Calculated properties

a single Sb adatom at a close-packed step of Pt(100) by r2SCAN+rVV10 (remark: this method missed its lab check on barriers; the program warned about an electronic state) -> hopping barrier on the upper terrace 1.210 eV, hopping barrier along the step's foot 0.659 eV, barrier for descending the step by a hop, from its upper edge 1.268 eV, Ehrlich-Schwoebel barrier by a hop (descent saddle less terrace saddle) 0.186 eV, barrier for descending the step by exchange, from its upper edge 1.377 eV, Ehrlich-Schwoebel barrier by exchange (descent saddle less terrace saddle) 0.296 eV